zinc blende SiC, O in an interstitial position, electrically neutral / r2SCAN + T-matrix (remark: not checked against measurements; rough, as an atom is too loosely held to be harmonic) / ν_res, lowest resonant scattering frequency of phonons, sharp or broad, from phase shifts 0.82 THz